{"formula": "one strontium atom on an unsupported, defect-free monolayer of 1T-PtS2", "case": "adatom at its binding site", "xc": "r2SCAN+rVV10", "Bader charge on the Sr atom [e]": 1.55, "Hirshfeld magnetic moment of Sr [Bohr magnetons]": 0.00, "net spin magnetization [Bohr magnetons]": 0, "distance of closest approach between Sr and S atoms [Å]": 2.67, "distance of closest approach between Sr and Pt atoms [Å]": 3.32}
{"formula": "single Sr atom on freestanding monolayer 1H-MoS2 with one Mo and three adjacent S atoms removed from the upper face", "case": "adsorbed state for incidence from below", "xc": "r2SCAN+rVV10", "Bader charge on the Sr atom [e]": 1.56, "Hirshfeld magnetic moment of Sr [Bohr magnetons]": 0.00, "net spin magnetization [Bohr magnetons]": 0, "distance of closest approach between Sr and S atoms [Å]": 2.87, "distance of closest approach between Sr and Mo atoms [Å]": 3.33}
{"formula": "one Sr atom on free-standing monolayer 1H-WS2 with one S vacancy in the upper face", "case": "where it lands from below", "xc": "r2SCAN+rVV10", "Bader charge on the Sr atom [e]": 1.57, "Hirshfeld magnetic moment of Sr [Bohr magnetons]": 0.00, "net spin magnetization [Bohr magnetons]": 0, "distance of closest approach between Sr and S atoms [Å]": 2.72}